First-principles data

Ge(111), with one H on each top Ge atom, after adsorbing 3.2 H per nm², 1.25 nm² cell
functional: r2SCAN+rVV10
remark: a rebuilt layer, which a real surface needn't reach; from a provisional projection
mean H-Ge ICOHP (added H bonded to 1 Ge): -6.12 eV
mean H-Ge bond order ICOBI (added H bonded to 1 Ge): 0.92